When the calcium zinc arsenide CaZn2As2 [P-3m1] (pressurized to 6 GPa) is calculated with WC, the directional harmonic mean hole mass ⟨1/m_h*⟩⁻¹ is 0.154 m₀. We ran MACE-MPA-0 (machine-learned potential) on PtAu [R-3m] and found that its lowest ω_opt(Γ) (< 0 if imaginary) is 60.57 cm⁻¹.